Computed values

[DD-PBE0 on HSE06 geometries] c-silicon, B_Si–Cr_i pair, charge 0, spin 5/2, about C3v symmetry, nucleus: Cr with 1 B at 2.25 Å and 9 Si at 2.47 to 2.79 Å, part of the defect and with the most spin (remark: transition-metal guests' couplings missed their lab check; the orbital term is left out, and may be large): isotropic ⁵³Cr hyperfine coupling a = 14.1 MHz, axial ⁵³Cr hyperfine coupling b (A∥ = a + 2b) = 0.18 MHz